When an O vacancy with 2 N in place of 2 O beside it near the interface of amorphous HfO2 on amorphous In2O3 (5.4 Å into the a-HfO2 from interface 1) is calculated with HISS (remark: one site in one model; shallow levels aren't counted; involves a charge at which two N have bonded as N2 or its anion; the defect moves or rebonds away from this site; includes a wider rearrangement of the stack), the preferred charge state for a Fermi level at the valence band top of amorphous In2O3 is 6 e and the stable charge state at the CBM of amorphous In2O3 is 4 e.